Calculated properties

1. La-doped antipolar orthorhombic Pbca ZrO$_2$ with 6.25% La on the cation sites and 1.56% charge-compensating O vacancies on the O sites, on a (111) polar-phase template at 0% epitaxial strain, in its own energetically favored orientation, one Zr$_{30}$La$_2$O$_{63}$ quasirandom configuration: r2SCAN+rVV10 unit-cell volume per cation site 34.31 Å³, σ$_{in}$-plane, mean (+ tensile, − compressive) 0.1 GPa
2. polar orthorhombic (Pca21) Hf$_{0.5}$Zr$_{0.5}$O$_2$ with Sn on 6.25% of the cation sites, (001) epitaxial film, biaxial strain of +2%, alloy modelled by one Hf$_{15}$Zr$_{15}$Sn$_2$O$_{64}$ SQS, spatially uniform switching by oxygen transit through the metal planes, via Pbcm: r2SCAN+rVV10 saddle-point volume per cation site 33.28 Å³, calculated energy band gap (at the transition state) 3.92 eV
3. non-centrosymmetric orthorhombic Pca21 ZrO$_2$ with S on 1.56% of the anion positions, Zr$_{32}$O$_{63}$S supercell, zero stress: r2SCAN+rVV10 unit-cell volume per cation site 34.18 Å³, mean polar displacement of the anions from their fluorite sites 0.305 Å
4. Zn/Hf co-substituted wurtzite AlN with cation-site fractions of 8.33% Zn and 8.33% Hf, (0001) epitaxial film, -2% biaxial strain, alloy modeled by one Al$_{40}$Zn$_4$Hf$_4$N$_{48}$ SQS, polarization reversal of 48 formula units along the lowest path found without constraints: r2SCAN+rVV10 saddle-point volume per cation site 21.53 Å³, c/a at the transition state 1.672, calculated energy band gap (at the transition state) 2.69 eV
5. Mg-Ti co-doped h-BN-like Al$_{0.75}$Sc$_{0.25}$N (8.33% Mg, 8.33% Ti of cation sites), constrained to be planar, fully relaxed Al$_{28}$Sc$_{12}$Ti$_4$Mg$_4$N$_{48}$ supercell, one special quasi-random structure: r2SCAN+rVV10 unit-cell volume per cation site 21.80 Å³, unit-cell c/a ratio 1.248
6. polar orthorhombic (Pca21) ZrO$_2$ with La on 6.25% of the cation sites and F on 3.12% of the anion sites, unstressed, a single quasi-random Zr$_{30}$La$_2$O$_{62}$F$_2$ supercell, uniform P reversal in which polar and spacer layers trade places: r2SCAN+rVV10 saddle-point volume per cation site 34.90 Å³, calculated energy band gap (at the transition state) 4.58 eV
7. B/La co-substituted wurtzite AlN with cation-site fractions of 4.17% B and 4.17% La, fully relaxed, one Al$_{44}$B$_2$La$_2$N$_{48}$ SQS, lowest unconstrained polarization switching pathway found for 48 f.u.: r2SCAN+rVV10 saddle-point volume per cation site 21.52 Å³, c/a at the transition state 1.603, calculated energy band gap (at the transition state) 3.53 eV
8. polar orthorhombic Hf$_{0.5}$Zr$_{0.5}$O$_2$ (space group Pca2_1) with 6.25% of the cations replaced by Ba and 6.25% by W, unstressed, a single quasi-random Hf$_{14}$Zr$_{14}$Ba$_2$W$_2$O$_{64}$ supercell, uniform P reversal in which polar and spacer layers trade places: r2SCAN+rVV10 saddle-point volume per cation site 34.79 Å³, calculated energy band gap (at the transition state) 3.04 eV
9. zinc blende AlN with Li on 16.7% of the cation sites and P on 16.7% of the cation sites, stress-free, one quasi-random Al32Li8P8N48 cell: r2SCAN+rVV10 unit-cell volume per cation site 20.26 Å³
10. antipolar orthorhombic (Pbca) HfO2 with S on 6.25% of the anion sites, stress-free, Hf32O60S4 cell: r2SCAN+rVV10 unit-cell volume per cation site 34.07 Å³
11. polar orthorhombic (Pca21) ZrO$_2$ with Sn on 6.25% of the cation sites, (111) epitaxial film, biaxial strain of +2%, alloy modelled by one Zr$_{30}$Sn$_2$O$_{64}$ SQS, spatially uniform switching by oxygen transit through the metal planes, via Pbcm: r2SCAN+rVV10 saddle-point volume per cation site 34.06 Å³, calculated energy band gap (at the transition state) 4.17 eV
12. indium-doped, cation-deficient Zn$_{0.67}$Mg$_{0.33}$O, hexagonal BN-like polymorph with planarity enforced, 12.5% dopant and 6.25% compensating vacancies on cation sites, fully relaxed Zn$_{23}$Mg$_{16}$In$_6$O$_{48}$ supercell, one special quasi-random structure: r2SCAN+rVV10 unit-cell volume per cation site 23.05 Å³, unit-cell c/a ratio 1.254